Calculated properties

- Co₂TiH₆ (space group Immm): r2SCAN ΔHf -0.05 eV per atom
- PtZnS₂ (space group P2/m): r²SCAN+rVV10 volume per atom 19.0 Å^3/atom